First-principles data

compound & space group & case & functional & remark & result \\
\hline
ZnGaInO$_4$ & - & O PKA, layered, Ga/Zn-ordered structure, axes b < a < c, bonded to 2 Ga and 2 Zn, 182-atom cell at 0 K, kicked about 3° off the line of one of its bonds, towards that neighbour, 3° from pointing at a bonded neighbour, 82° from the c axis, on a line that passes 0.1 Å from the Ga atom 1.9 Å ahead & r²SCAN molecular dynamics & not checked against measurements & stored energy of the relaxed damage for a recoil energy of 35.7 eV 6.16 eV \\
HfO$_2$ & - & O PKA, m-phase (baddeleyite, a < b < c, β = 99°), PKA coordinated by 3 Hf, 192 atoms, T = 0 K, recoil along [0.56 1 0.7] at 55° to a bonded-neighbour direction, passing 0.8 Å from the O atom 2.7 Å downrange, one trajectory, E$_{PKA}$ = 35.7 eV & DFT (r2SCAN) & not checked against measurements & total formation energy of the relaxed residual defects 4.93 eV \\
ordered In$_{0.5}$Ga$_{0.5}$As & - & As PKA, CuAu-ordered zinc-blende lattice, recoiling atom coordinated by 2 Ga and 2 In, 144-atom supercell at 0 K, launched along [1 -0.47 -0.69] (56° from the nearest bonded neighbour), 1.2 Å impact parameter on the In atom 4.8 Å ahead, one trajectory, recoil energy 13.1 eV & RPBE on r²SCAN geometries & not checked against measurements & total formation energy of the relaxed residual defects 5.13 eV \\
WSe$_2$ & - & Se PKA, 2H stacking, 3 W nearest neighbours, 0 K, 150-atom cell with r2SCAN+rVV10 lattice parameters, initial velocity roughly 3° from [0001], at 47° to a bond, line of flight passing 0.2 Å from the Se atom 3.3 Å ahead, individual trajectory for a 42.8 eV recoil & RPBE on r²SCAN geometries & not checked against measurements; run without spin, though a magnetic state lies lower & total formation energy of the relaxed residual defects 8.10 eV \\
AlAs & F-43m & Al PKA, PKA bonded to 4 As, 144-atom supercell, T = 0 K, recoil about 3° off [100] and 53° from the direction to a bonded neighbor, impact parameter 1.8 Å with the As atom 4.3 Å ahead, single trajectory at a PKA energy of 24.8 eV & DFT (r2SCAN) & not checked against measurements & total formation energy of the relaxed residual defects 6.60 eV \\
Sb$_2$Te$_3$ & - & Sb PKA, tetradymite, 140-atom cell, T = 0 K, lattice relaxed with r2SCAN+rVV10, knock-on atom with 6 Te neighbours, launched along [-0.49 -0.51 1 -0.26], 24° from pointing straight at a bonded neighbour, 1.3 Å miss distance from the Te atom 2.9 Å ahead, one MD trajectory, recoil energy 13.1 eV & DFT (r2SCAN) & not checked against measurements & total formation energy of the relaxed residual defects 2.92 eV \\
MoS$_2$ & - & S PKA, 2H, bonded to 3 Mo, 150 atoms at 0 K, r2SCAN+rVV10 lattice, kick [0.7 0.3 -1 0.48], 31° off bond, 0.8 Å impact parameter with the S atom 4.4 Å ahead & r²SCAN molecular dynamics & not checked against measurements & stored energy of the relaxed damage for a recoil energy of 51.4 eV 6.17 eV \\
BN & F-43m & N PKA, 184-atom simulation box at 0 K, individual trajectory at recoil energy 32.6 eV, 4 bonded B neighbours, impulse along [0.75 0.4 1] at 54° to the direction towards one of them, N atom 2.4 Å forward along the recoil axis and 0.9 Å off it & RPBE on r²SCAN geometries & not checked against measurements & total formation energy of the relaxed residual defects 14.39 eV \\
GaN & P6$_3$mc & N PKA, WZ, 4 bonds to Ga, 192-atom cell, 0 K, knock-on ≈3° off [000-1], 3° from head-on with a bonded atom, impact parameter b = 0.1 Å to Ga 1.9 Å ahead, E$_{PKA}$ = 74 eV, single run & DFT (r2SCAN) & not checked against measurements & total formation energy of the relaxed residual defects 8.16 eV \\
AlSb & F-43m & recoiling Sb atom, bonded to 4 Al, 144-atom cell at 0 K, kicked along [1 0.08 0.09], 55° from pointing at a bonded neighbour, on a line that passes 1.6 Å from the Al atom 4.9 Å ahead, one trajectory after a recoil of 14.3 eV & RPBE on r²SCAN geometries & not checked against measurements & total formation energy of the relaxed residual defects 6.66 eV \\
WS$_2$ & - & S PKA, 2H stacking, 3 W nearest neighbours, 0 K, 150-atom cell with r2SCAN+rVV10 lattice parameters, initial velocity roughly 3° from [0001], at 47° to a bond, line of flight passing 0.2 Å from the S atom 3.1 Å ahead, individual trajectory for a 35.7 eV recoil & RPBE on r²SCAN geometries & not checked against measurements & total formation energy of the relaxed residual defects 6.38 eV \\
Si2N2O & - & recoiling N atom, sinoite structure, axes c < b < a, bonded to 3 Si, 200-atom cell at 0 K, kicked along [0.71 -0.33 1], 32° from pointing at a bonded neighbour, on a line that passes 0.9 Å from the Si atom 1.4 Å ahead, one trajectory after a recoil of 29.7 eV & DFT (r2SCAN) & not checked against measurements & total formation energy of the relaxed residual defects 9.92 eV \\